* monoclinic ZrO2, V_{O}, charge +2, on the O site with 3 Zr at 2.05 to 2.16 Å, atom: Zr with 6 O at 2.04 to 2.22 Å, 2.3 Å from the defect: DFT-r2SCAN Bader charge of Zr (ground state) 2.61 e, change in the Bader charge of Zr (from the perfect crystal) -0.05 e